Simulation summary

Q: What does DFT (r2SCAN) give for Ca3Mg2Cu7 [No. 166]?
A: The intensity reflection coefficient at 450 nm is 55 %, the intensity reflection coefficient at 550 nm is 69 %, the intensity reflection coefficient at 633 nm is 77 % and the intensity reflection coefficient at 650 nm is 78 %.

Q: What does r2SCAN+rVV10 give for Ba4BiP2 [No. 122]?
A: The g(EF) is 0.95 per eV per atom.

Q: What does DFT (r2SCAN) give for Sc2HfAs3 [No. 139]?
A: The volume-normalised absorption cross-section of a small spherical particle in water over 400–700 nm is 12 μm²/μm³ and the volume-normalised absorption cross-section of a small spherical particle in water over 700–1350 nm is 10 μm²/μm³.

Task: estimate the DFT (r2SCAN) result for Ca2Au6Si3 [No. 189].
Answer: real part of the dielectric function at 633 nm -7.3 and Im(ε) at 633 nm 20

Q: What does DFT (r2SCAN) give for La2Ag3GaAl4 [No. 115]?
A: The real part of the dielectric function at 633 nm is -1.9 and the Im(ε) at 633 nm is 21.

Q: What does DFT (r2SCAN) give for Ta3Be2B4 [No. 12]?
A: The imaginary dielectric function ε2 (interband only) at 3 eV is 16 and the imaginary dielectric function ε2 (interband only) at 5 eV is 9.7.

Task: estimate the DFT (r2SCAN) result for NaMnTiS4 [No. 10].
Answer: site-resolved magnetic moment (Mn) 3.67 μB and site-resolved magnetic moment (Ti) 0.19 μB

Q: What does r2SCAN+rVV10 shifted to the HSE06 gap give for C19H16ClNO2 [No. 2]?
A: The n(0) is 1.82, the ε_inf is 3.31, the refractive index at 589 nm is 1.89, the long-wavelength birefringence is 0.344, the birefringence at 589 nm is 0.411 and the reciprocal dispersive power is 15.